Computed values

At the r2SCAN level, IrCsTe2 (R-3m) (under uniaxial strain of +2.25% in the [0001] direction) (remark: without LO-TO splitting) shows a highest zone-center phonon frequency of 172 cm-1. According to PET-OMat-S (machine-learned potential), L12 Pt3Ag (Pm-3m) (+1.6% uniaxial strain along [001], other dimensions held) (remark: without LO-TO splitting) has a highest zone-center phonon frequency of 181 cm-1. At the HSE06 level, In2Zn2MgSe6 (P1) (biaxial ε∥ = +1%, (100) plane) (remark: without LO-TO splitting) shows a highest zone-center phonon frequency of 309 cm-1. According to PET-MAD-S 1.6 (machine-learned potential), InTi5 (P4/mmm) (remark: without LO-TO splitting) has a highest zone-center phonon frequency of 242 cm-1. According to r2SCAN, GaAlP2 (R3m) (remark: without LO-TO splitting) has a highest zone-center phonon frequency of 443 cm-1. According to r2SCAN, Al2CdSeTe3 (P1) (remark: without LO-TO splitting) has a highest zone-center phonon frequency of 347 cm-1. At the r2SCAN level, Tl2LaAcSe2S2 (P2/m) (applied [010]–[100] shear of +0.75%) (remark: without LO-TO splitting) shows a highest zone-center phonon frequency of 226 cm-1. According to PET-OMat-S (machine-learned potential), NiAlAs (F-43m) (on the lattice of NiAlP) (remark: without LO-TO splitting) has a highest zone-center phonon frequency of 326 cm-1. At the PET-OMat-S+D3(BJ) (machine-learned potential) level, MgTe (R-3m) (remark: without LO-TO splitting) shows a highest zone-center phonon frequency of 261 cm-1. According to HSE12, LiAlSiSe4 (I-4) (remark: without LO-TO splitting) has a highest zone-center phonon frequency of 431 cm-1. According to PBEsol, ordered In0.5Ga0.5P0.5As0.5 (Pmc2_1) (remark: without LO-TO splitting) has a highest zone-center phonon frequency of 356 cm-1. At the r2SCAN level, InNaRb2F6 (I4/m) (biaxial ε∥ = +2.4%, (110) plane) (remark: doubtful; without LO-TO splitting) shows a highest zone-center phonon frequency of 503 cm-1.